First-principles data

ScZrPtPd, (110) film, about 9 Å thick, with Cu for the outermost Pd by PBEsol => work function 3.6 eV